DFT results

AlB3PNAs2 (space group Cm) was studied in PET-MAD-S 1.6 (machine-learned potential), where its VRH shear modulus G equals 84.84 GPa, its polycrystalline Young's modulus (Hill) equals 212.0 GPa, its highest zone-center phonon frequency of the computed cell equals 788.1 cm-1, its ν_VRH equals 0.249, its Vickers hardness HV from an empirical formula equals 12.81 GPa and its longitudinal wave velocity of the polycrystalline aggregate equals 7.819 km s⁻¹.
ordered Cu3Te1.5Se0.5 (space group #146) was studied in MACE-MPA-0 (machine-learned potential), where its VRH shear modulus G equals 15.93 GPa, its polycrystalline Young's modulus (Hill) equals 43.52 GPa, its stiffness matrix element C11 equals 90.98 GPa, its stiffness matrix element C12 equals 46.84 GPa, its stiffness matrix element C13 equals 39.48 GPa and its stiffness matrix element C33 equals 63.92 GPa.
CsZnAs (space group #129) was studied in PET-OMAD-S (machine-learned potential), where its VRH shear modulus G equals 19.99 GPa, its polycrystalline Young's modulus (Hill) equals 47.65 GPa, its stiffness matrix element C11 equals 55.70 GPa, its stiffness matrix element C12 equals 13.97 GPa, its stiffness matrix element C13 equals 16.49 GPa and its stiffness matrix element C33 equals 32.56 GPa.
FrLuTe2 (space group #194) was studied in PET-MAD-S 1.6+D3(BJ) (machine-learned potential), where its VRH shear modulus G equals 18.25 GPa, its polycrystalline Young's modulus (Hill) equals 45.42 GPa, its stiffness matrix element C11 equals 53.07 GPa, its stiffness matrix element C12 equals 14.93 GPa, its stiffness matrix element C13 equals 18.08 GPa and its stiffness matrix element C33 equals 59.19 GPa.